| Formula | Space group | System | Method | Remark | Result |
|---|---|---|---|---|---|
| hydroxylated α-Al2O3(0001), with 15.3 bridging OH per nm² | - | band of the bend of OH bonded to two Al (mixed with the rock of CH3 bonded to Si; the 3rd highest in wavenumber of 3 such; 2 modes per cell) at the reacting site after the step O-H* + SiMe3Cl → O-SiMe3* + HCl, 1.4 nm² cell | r2SCAN+rVV10 | such values missed their lab check in r2SCAN+rVV10; the product may have lower forms | harmonic wavenumber of the band's lowest mode 782 cm-1; harmonic wavenumber of the band's highest mode 806 cm-1; harmonic wavenumber (as seen by a field normal to the surface) 783 cm-1; harmonic wavenumber (as seen by a field parallel to the surface) 793 cm-1 |
| bcc iron | - | substitutional P | DFT-PBEsol | the same calculation in RPBE missed its lab check | isotropic principal value of the elastic dipole (positive if it expands the crystal) -1.6 eV |
| gaseous MnI(CO)3 | - | name: tricarbonyliodomanganese | B2GP-PLYP-D3(BJ)//ωB97X-D3(BJ) | not checked against measurements; a ground state's spin is unsure; spin-contaminated; probably a little low, as the bonds to iodine come out too short | vertical electron affinity 1.38 eV |
| low-density non-crystalline InGaZnO4 (mass density 5.53 g/cm³) | - | O atom (bonded to 3 In and 1 Ga at 1.86 to 2.29 Å), quenched, defect-free, sample ID 1 | HSE06 on r2SCAN geometries | such values missed their lab check; a learned potential made the glass | quadrupole coupling C_Q of ¹⁷O -2.68 MHz |
| Al | Fm-3m | jump of one solute In atom into a neighboring Al vacancy, 2.83 Å jump with fractional vector 0, 0.5, 0.5 | DFT (r2SCAN) | not checked against measurements | energy barrier 0.37 eV |
| gaseous ZrBr4 | - | name: zirconium tetrabromide | B2GP-PLYP-D3(BJ)//ωB97X-D3(BJ) | not checked against measurements | adiabatic ionization energy 10.35 eV; vertical electron affinity 1.20 eV; adiabatic electron affinity 1.67 eV; anion vertical detachment energy 2.06 eV |
| rutile TiO2 | - | (101) film at -3% biaxial strain, space group P21/c, the ideal rutile cell's axes | DFT-PBEsol | the same calculation in r2SCAN+rVV10 missed its lab check; r2SCAN+rVV10 missed a lab check of how strain shifts anatase's soft mode; undoped rutile TiO2 comes out much too soft | soft-mode frequency along a 87 cm-1; soft-mode frequency along b 75 cm-1; soft-mode frequency along c 87 cm-1; soft-mode share of the ionic permittivity along a 0.82; soft-mode share of the ionic permittivity along b 0.32; soft-mode share of the ionic permittivity along c 0.72 |
| zinc-blende aluminum arsenide | - | P substitutional on Al, zero net charge | HSE06 (partly with r2SCAN force constants) + T-matrix and Boltzmann transport | the same calculation in r2SCAN missed its lab check; from a small supercell, whose images affect the defect strongly; the force constants are rough | threshold defect concentration (lowering the lattice thermal conductivity at 300 K by 10%) 1.1e+18 cm⁻³; threshold defect concentration (lowering the lattice thermal conductivity at 300 K by 50%) 2.1e+19 cm⁻³ |
| cleavage of hydrogen from surface-bound CH3CH(CH3)NH, with CH3CH(CH3)N and H both staying adsorbed, on NiSi2(111) terminated by silicon | - | - | r2SCAN+rVV10//rev-vdW-DF2 | not checked against measurements | reaction energy (each species adsorbed separately) 1.16 eV |
| GaAs(110), with one OH on each top Ga and one H on each top As | - | band of the As-H stretch of AsH bonded to three Ga (6 modes per cell), 1.4 nm² cell | DFT-PBEsol | - | mean length of the stretching bonds 1.518 Å |
| SiPh(OMe)3 adsorbed on W(110), with half a layer of O in threefold hollows (2×1) | - | adsorbed without dissociation, 0.59/nm² | r2SCAN+rVV10 | - | deformation energy of the surface 0.22 eV; deformation energy of the adsorbate 0.39 eV; interaction energy of the deformed adsorbate and surface -2.20 eV; nonlocal dispersion term of the adsorption energy -1.04 eV |
| β-Si3N4(0001) covered with NH2 (6.0 nm⁻²) and NH (6.0 nm⁻²) | - | band of the scissor of NH2 bonded to Si (6 modes per cell) at the reacting site before the step N-MoF5* + N2H4 → N-MoF4(NHNH2)* + HF (earlier: MoF6 binds at N-H and loses F as HF; one surface proton had also moved), 1.5 nm² surface cell | r2SCAN+rVV10 | such values missed their lab check in r2SCAN+rVV10 | harmonic wavenumber of the band's lowest mode 1535 cm-1; harmonic wavenumber of the band's highest mode 1557 cm-1; harmonic wavenumber (as seen by a field normal to the surface) 1554 cm-1; harmonic wavenumber (as seen by a field parallel to the surface) 1541 cm-1 |
| methylated amorphous SiO2 (a model of SiOCH), with 2.8 Si-CH3 and 1.4 OH per nm² | - | MoCl5 adsorbed on a full inhibitor layer of acetic acid (bound by AcOH + OH* → C2H3O2* + H2O; 0.7 per nm²), 1.45 nm² cell, gas at 10 Pa | transition-state theory on r2SCAN+rVV10 | not checked against measurements; one patch of a glass that a learned potential made; the slab may have a lower form; with estimated vibrations | log10 of the equilibrium fractional coverage by the intact molecule, ignoring reactions (400 °C) -9.8 |
| Cl on O's site in amorphous In-Ga oxide (In:Ga = 2:1) | - | at an O site originally bonded to In at 2.08 Å, In at 2.14 Å, In at 2.15 Å, In at 2.40 Å, Fermi level at the conduction band minimum, against ½Cl2 and ½O2 | DD-PBE0 | a learned potential made the glass; not checked against measurements; one site in one model; includes a lasting rearrangement of the glass | formation energy (charge -1) 3.51 eV |
| diamond cubic Si | Fd-3m | Au on Si's site next to In on Si's site, net spin 1 μB at charge -1 and 0 μB at charge -2 | hybrid DFT (HSE06) | such values missed their lab check | relaxation energy (charge -1, from the geometry of charge -2) 0.13 eV; Huang Rhys factor (charge -1, from the geometry of charge -2) 9.4; effective phonon energy (charge -1, along the -1/-2 configuration coordinate) 14 meV; relaxation energy (charge -2, from the geometry of charge -1) 0.13 eV; Huang Rhys factor (charge -2, from the geometry of charge -1) 9.4; effective phonon energy (charge -2, along the -1/-2 configuration coordinate) 14 meV |
| Ru self-interstitial diffusion along the Σ3 (111)[1-10] symmetric tilt GB in CsCl-type RuAl | - | - | DFT-PBEsol | not checked against measurements | migration barrier (along [1-10]) 2.08 eV; migration barrier (along [11-2]) 2.08 eV; migration barrier in the easiest direction minus the bulk's 2.01 eV; migration barrier in the easiest direction minus the bulk's, plus the segregation energy -2.43 eV |